Task: estimate the r²SCAN result for Al1 Mn1 (Pmma).
Answer: logarithmic derivative of the magnetic moment with respect to volume 0.99 and B 88.7 GPa

Task: estimate the r²SCAN result for Ga1 Mn1 Pt1 Ti1 (F-43m).
Answer: logarithmic derivative of the magnetic moment with respect to volume 0.89 and B 151 GPa

Q: What does r2SCAN+U give for Cr2ZrO7 (Pnnm)?
A: The logarithmic derivative of the magnetic moment with respect to volume is 0.60 and the B is 116 GPa.

Q: What does r2SCAN+U give for Fe1 O24 P6 Ti3 (R3)?
A: The logarithmic derivative of the magnetic moment with respect to volume is 0.07 and the B is 42.6 GPa.

Q: What does r²SCAN give for Mg1 Sc1 Y4 (P4/mmm)?
A: The logarithmic derivative of the magnetic moment with respect to volume is 0.36 and the B is 42.0 GPa.

Q: What does r²SCAN give for Mn2 Ni1 Pd6 (Fmmm)?
A: The logarithmic derivative of the magnetic moment with respect to volume is 0.44 and the B is 160 GPa.

Q: What does r²SCAN give for Al1 Co1 Sc3 (C2/m)?
A: The logarithmic derivative of the magnetic moment with respect to volume is 8.94 and the B is 71.8 GPa.

Q: What does r²SCAN give for Ag1 As2 La2 Mn1 O2 (P-4m2)?
A: The logarithmic derivative of the magnetic moment with respect to volume is 0.34 and the B is 71.7 GPa.